Calculated properties

* monoclinic Lu<sub>2</sub>WO<sub>6</sub>(001)/rhombohedral SbI<sub>3</sub>(01-12) stack: r2SCAN+rVV10 interfacial work of separation 0.75 J m-2, smallest cross-interface atomic separation 2.01 Å, interface dipole (ID) -0.82 eV
* hexagonal WC(10-11)/orthorhombic Ir<sub>2</sub>Si(001) stack: r2SCAN+rVV10 interfacial work of separation 4.72 J m-2, smallest cross-interface atomic separation 2.14 Å, work function of WC minus that of Ir<sub>2</sub>Si -0.92 eV
* C2/c Nb2O5(001) on Pm-3m ScF3(110): r2SCAN+rVV10 interfacial work of separation 1.39 J m-2, smallest cross-interface atomic separation 2.00 Å, interface dipole (ID) -2.01 eV
* Fm-3m InTe(100) on P42/mnm V8N(100): r2SCAN+rVV10 interfacial work of separation 2.68 J m-2, smallest cross-interface atomic separation 2.65 Å, work function of InTe minus that of V<sub>8</sub>N -0.47 eV